Simulation summary

* rhombohedral tricalcium silicate: PBEsol (remark: without LO-TO splitting) highest phonon wavenumber at q = 0 (without LO–TO splitting) 945 cm^-1
* CsCuTe (P-6m2): PBEsol (remark: without LO-TO splitting) highest phonon wavenumber at q = 0 (without LO–TO splitting) 176 cm^-1
* Na2AgScCl6 (R-3): r2SCAN electron band mass 1.62 mₑ
* cubic AgNNi₃ (Pm-3m), (001) in-plane biaxial strain of +1.5%: PET-OMat-S (machine-learned potential) cell volume per atom 11.3 Å^3/atom
* 1T-PtSe2 (P-3m1), +2.25% shear strain between [11-20] and [0001]: HSE06+D3(BJ) (remark: doubtful: it relaxed to a cell whose proportions differ from the given one's by over 8%; without LO-TO splitting) highest phonon wavenumber at q = 0 (without LO–TO splitting) 242 cm^-1
* tetragonal AuLiZr₂ (P4/mmm), constrained to the Zr₂PdAu lattice: MS-PBEl calculated bandgap energy 0.00 eV
* orthorhombic Au₂MgTa (Pmmm): PBEsol bulk elastic modulus 137 GPa
* Sb2Ti4O11 (C2/m): HSE06 cell volume per atom 12.0 Å^3/atom